Calculated properties

Compound  System  Theory  Remark  Result
m-hafnium oxide  Rh substitutional on Hf, total magnetization (μB): 1 for q = -2, 0 for q = -3, metastable minimum for q = -3  HSE  -  mass-weighted displacement ΔQ between the charge states (-2/-3) 7.56 amu^½ Å; largest displacement of an atom between the charge states (-2/-3) 0.99 Å
gallium nitride  Au substitutional on Ga, N↑ − N↓ equivalent to 1 μB at q = -1 and 0 μB at q = -2  HISS  -  mass-weighted displacement ΔQ between the charge states (-1/-2) 2.54 amu^½ Å; largest displacement of an atom between the charge states (-1/-2) 0.20 Å
4H-silicon carbide  silicon–carbon divacancy (V_{Si}–V_{C}), hk configuration, Si(h) and C(k) sites, total magnetic moment 1 μ_B for q = +1 and 2 μ_B for q = 0  DD-r2SCAN  the spin is unsure; may be a broken-symmetry spin state  mass-weighted displacement ΔQ between the charge states (+1/0) 0.72 amu^½ Å; largest displacement of an atom between the charge states (+1/0) 0.07 Å
silicon  interstitial Zn atom, N↑ − N↓ equivalent to 1 μB at q = +1 and 0 μB at q = 0  HSE  -  mass-weighted displacement ΔQ between the charge states (+1/0) 0.27 amu^½ Å; largest displacement of an atom between the charge states (+1/0) 0.01 Å